{"formula": "reaction CoCl* → Co* + Cl* on the Co/Si-terminated CoSi(100) surface", "xc": "rev-vdW-DF2", "d(Co–Cl) at the transition state for the bond being cleaved [angstrom]": 3.19, "imaginary frequency of the transition state (magnitude, rigid slab) [cm⁻¹]": 98, "q_ads(TS), net Bader charge [e]": -0.73, "zero-point energy contribution to the forward activation barrier [eV]": -0.01}
{"formula": "gas-phase reaction BiCl2Br → BiCl2 + Br", "xc": "a collision-limit estimate on CCSD(T)//PBE0-D3(BJ)", "remark": "not checked against measurements", "log10 of an upper bound on the high-pressure rate constant in s⁻¹ at 200 °C": -10.7, "log10 of an upper bound on the high-pressure rate constant in s⁻¹ at 300 °C": -6.0, "log10 of an upper bound on the high-pressure rate constant in s⁻¹ at 400 °C": -2.7}
{"formula": "unsupported (111) nanosheet comprising 2 cationic layers of orthorhombic Pca21-HfO2", "case": "bulk polarization along c, pristine surfaces", "xc": "r²SCAN+rVV10", "remark": "not checked against measurements; includes the effect of the field from its faces' net charge", "surface excess energy per unit area relative to the parent crystal, averaged over both sides [J/m²]": 1.603, "ΔE_tot w.r.t. the bulk P21/c phase [meV per cation]": 1168.6}
{"formula": "wurtzite Al0.67Sc0.33N with titanium substituted on 6.25% of cation sites and a compensating cation-vacancy concentration of 2.08% of cation sites", "case": "stress-free, single Al28Sc16Ti3N48 special quasirandom structure, collective polarization reversal through the hexagonal-BN-like intermediate", "xc": "r²SCAN+rVV10", "remark": "this method missed its lab check; real films switch at far lower fields", "Ec,int from the path's maximum slope, forward direction [MV/cm]": 7.3, "backward-switching intrinsic Ec, from the steepest gradient of the energy–polarization path [MV/cm]": 6.7}
{"formula": "the gas-phase dissociative ionization e⁻ + Si(OEt)2 → Si(OEt)⁺ + OEt + 2 e⁻", "xc": "ωB97M-V//ωB97X-D3(BJ)", "remark": "not checked against measurements; a structure keeps a stray imaginary mode", "minimum energy thermochemically required for the reaction at 0 K [eV]": 10.68}
{"formula": "Ru2Si", "sg": "Pnma", "case": "migration of a lattice Ru atom into a neighboring V_Ru site, 2.69 Å hop, Δr = (-0.5, 0, -0.08) in fractional coordinates, from the Ru 4c site (NN Si, 2.45 Å) to a symmetry-equivalent site", "xc": "DFT-PBEsol", "remark": "not checked against measurements", "migration barrier [eV]": 2.07}
{"formula": "amorphous InGaZnO_x (In/Ga/Zn molar ratio 3/1/1)", "case": "In atom (bonded to 6 O; to 7 O without the defect; 2.66 Å from the defect) at an O vacancy (charge +2; the missing O was bonded to 2 In, 1 Ga and 1 Zn; nearest metals Zn at 2.1 Å, In at 2.4 Å, Ga at 2.5 Å, In at 2.7 Å and Zn at 3.3 Å)", "xc": "DFT (r2SCAN)", "remark": "not checked against measurements; a learned potential made the glass; includes a lasting rearrangement of the glass; without the cell's charged background, about 0.2 eV higher per unit of positive charge; with the core hole its sign may differ", "initial-state ΔBE(In 1s) vs. the In mean in the defect-free film [eV]": 0.44, "In 1s binding energy shift in the initial-state approximation, relative to the same atom without the defect [eV]": 0.09}
{"formula": "amorphous InGaZnO_x (In/Ga/Zn molar ratio 1/2/1)", "case": "Ga atom (bonded to 4 O; 3.96 Å from the defect) at an O vacancy (charge 0; the missing O was bonded to 1 In, 1 Ga and 1 Zn; nearest metals Ga at 1.6 Å, Zn at 1.8 Å, In at 2.0 Å, Zn at 3.4 Å and Ga at 3.5 Å)", "xc": "DFT (r2SCAN)", "remark": "not checked against measurements; a learned potential made the glass; with the core hole its sign may differ", "initial-state ΔBE(Ga 1s) vs. the Ga mean in the defect-free film [eV]": -0.14, "Ga 1s binding energy shift in the initial-state approximation, relative to the same atom without the defect [eV]": -0.03}
{"formula": "OH-terminated α-cristobalite SiO2(101) with 4.9 single Si-OH groups per nm²", "case": "gain peak (mostly the symmetric C-H stretch of CH3 bonded to O) in the infrared difference spectrum (after less before, reacting groups only, field normal to the surface, 20 cm-1 line width) of the step O-H* + Hf(OMe)4 → O-Hf(OMe)3* + MeOH, slab model with a cell area of 1.6 nm²", "xc": "r²SCAN+rVV10", "remark": "such values missed their lab check in r2SCAN+rVV10; the product may have lower forms", "ν̃_harm [cm⁻¹]": 2983}
{"formula": "P21/c monoclinic phase of Hf0.5Zr0.5O2 with Al dopants at 12.5% of cation sites and charge-neutralizing O vacancies at 3.12% of sites", "case": "zero stress, one Hf14Zr14Al4O62 special quasirandom structure (SQS)", "xc": "DFT (LDA)", "average low-frequency dielectric constant at constant strain": 18.0, "lowest principal low-frequency permittivity at constant strain, electronic plus ionic": 15.5, "intermediate principal value of the clamped static dielectric tensor": 18.8, "largest principal static εr at constant strain": 19.5}
{"formula": "rutile titanium dioxide", "case": "Ce(Ti) defect, chemical potentials referenced to the elemental phases", "xc": "hybrid DFT (HSE06)", "remark": "a hybrid suits this metal reservoir poorly; not checked against measurements", "formation energy with the Fermi level at midgap [eV]": -0.03, "favored charge state for the Fermi level at the gap center [e]": 0.00, "defect formation energy at the valence band maximum (q = +2) [eV]": -0.61, "defect formation energy at the valence band maximum (q = 0) [eV]": -0.03}
{"formula": "gaseous Nb(NtBu)(NH2)3", "xc": "PBE0-D3(BJ)", "electric dipole moment [D]": 0.72, "E_HOMO [eV]": -6.55, "computed H-L gap [eV]": 6.13, "vibrational zero-point energy [kJ mol⁻¹]": 527.7, "S°(298 K) [J/(mol K)]": 489, "harmonic frequency of the strongest IR band [cm⁻¹]": 1330}
{"formula": "clean TiN(100)", "case": "reaction Et2S → C2H5S* + C2H5* (Et2S = diethyl sulfide), 1.16 nm² periodic slab model", "xc": "r²SCAN+rVV10", "dTS(C–S) of the bond cleaved in the reaction [angstrom]": 2.55, "lower bound on ν_imag of the transition state [cm⁻¹]": 266, "zero-point energy of the transition state less that of the separated reactants [eV]": -0.12}
{"formula": "Ti6Ge5", "sg": "Ibam", "case": "crystal structure from r2SCAN, cell edges c, a, b in order of increasing length", "xc": "LAK + Boltzmann transport with a constant mean free path", "remark": "not checked against measurements", "orbital contribution to the transverse MR ratio (3-axis avg., B·λ = 100 T·nm) [%]": 4.7, "orbital contribution to the transverse MR ratio (3-axis avg., B·λ = 1000 T·nm) [%]": 94, "orbital Δρ/ρ (B ∥ I, three-axis average, Bℓ = 100 T nm) [%]": 2.1, "orbital Δρ/ρ (B ∥ I, three-axis average, Bℓ = 1000 T nm) [%]": 31}
{"formula": "amorphous In-Ga-Zn oxide (In:Ga:Zn = 2:1:2)", "case": "O atom (bonded to 4 Zn at 1.87 to 2.15 Å), defect-free, quenched sample 2", "xc": "r²SCAN with semicore states", "remark": "such values missed their lab check; a learned potential made the glass", "C_Q(¹⁷O) [MHz]": -2.01}
{"formula": "the gas-phase dissociative ionization e⁻ + 4-MeC6H4NH2 → C7H7⁺ (SMILES Cc1cc[c]cc1) + NH2 + 2 e⁻", "case": "parent molecule: 4-methylaniline", "xc": "B2GP-PLYP-D3(BJ)//ωB97X-D3(BJ)", "remark": "this method's mean absolute error is over its lab check's limit", "minimum energy thermochemically required for the reaction at 0 K [eV]": 12.46}
{"formula": "β-Si3N4(0001) (6.0 NH2/nm², 6.0 NH/nm²)", "case": "surface N atom (bonded to 3 Si, and to Hf of the adsorbate; 1.2 Å below the adsorbate-free surface's top heavy atom) beside the adsorbed product of the step N-H* + N-Hf(NMe2)3* → (N)2Hf(NMe2)2* + HNMe2 (earlier: Hf(NMe2)4 binds at N-H and loses NMe2 as HNMe2), surface coverage 0.67 nm⁻²", "xc": "r²SCAN on r²SCAN+rVV10 geometries", "remark": "the product may have lower forms", "ground-state Bader charge of N [e]": -2.29, "atoms-in-molecules (AIM) charge on N with the core vacancy present and its charge counted [e]": -1.72}
{"formula": "tetragonal (P42/nmc) HfO2 with Y on 6.25% of the cation sites, compensating vacancies on 1.56% of the O sites and uncompensated vacancies on 3.12% of the O sites", "case": "stress-free, one quasi-random Hf30Y2O61 cell", "xc": "hybrid DFT (HSE06)", "remark": "not checked against measurements; the tetragonal cell is distorted, and is tetragonal only on average; the cell is held, and may deform if free", "average high-frequency dielectric constant ε∞": 4.66}
{"formula": "H interstitial defect in amorphous Ga2O3", "case": "EF at CBM, ½H2 as reference state, 180-atom structure no. 8", "xc": "DD-PBE0", "remark": "a learned potential made the glass; not checked against measurements; includes a lasting rearrangement of the glass", "minimum formation energy across sites in the -1 charge state (O–H configuration with two electrons trapped nearby) [eV]": -0.06}
{"formula": "amorphous InGaZnO_x (In/Ga/Zn molar ratio 1/1/4)", "case": "Ga atom (bonded to 4 O; 3.53 Å from the defect) at an O vacancy holding one H (charge -1; as H on metal; the missing O was bonded to 1 In and 3 Zn; nearest metals Ga at 1.5 Å, In at 1.8 Å, Zn at 2.5 Å, Zn at 2.6 Å and Zn at 3.3 Å)", "xc": "DFT (r2SCAN)", "remark": "such values missed their lab check; a learned potential made the glass; metals trap two of the electrons, and in HSE06 such forms are almost never as stable as charge +1", "nuclear quadrupole coupling constant C_Q of ⁷¹Ga [MHz]": -13.0, "EFG asymmetry parameter η": 0.43}
{"formula": "the gas-phase dissociation In(CF3) → In + CF3", "xc": "CCSD(T)//ωB97X-D3(BJ)", "remark": "not checked against measurements", "bond dissociation energy (BDE) at 0 K [eV]": 2.47}
{"formula": "Si0.5Ge0.5(100)(2×1) surface with one hydrogen atom bonded to each end of every dimer", "case": "C atom (in C4F6; bonded to 2 C and F; one of 2 alike) of reacted hexafluorobutadiene (inserted into a surface Ge-Si bond), surface coverage 0.82 nm⁻²", "xc": "r²SCAN+rVV10", "remark": "one random arrangement of the alloy; other products may be lower", "C-C bond length (min) [angstrom]": 1.34, "length of the longest carbon–carbon bond [angstrom]": 1.48, "C-F bond distance [angstrom]": 1.34, "Δz above the uppermost heavy atom of the adsorbate-free surface [angstrom]": 2.3}
{"formula": "gas-phase reaction Te(NEt2)2 + H2O → Te(NEt2)(OH) + HNEt2", "xc": "r²SCAN-D4//PBE0-D3(BJ)", "remark": "not checked against measurements; the barrier from the reactants' complex may be much higher", "ΔH^‡ at 298 K for one step, referenced to isolated reactants [kJ mol⁻¹]": 13.6}
{"formula": "surface step SiH3OC(CH3)(CHC(CH3)(O))* → acac* + SiH3* on the Ni/Si-terminated NiSi(111) surface", "case": "acac: acetylacetonate", "xc": "r²SCAN+rVV10//rev-vdW-DF2", "remark": "the same calculation in rev-vdW-DF2 missed its lab check; a lower, chelated state may have been missed", "forward barrier Ea,fwd, referenced to the adsorbed reactant [eV]": 0.25}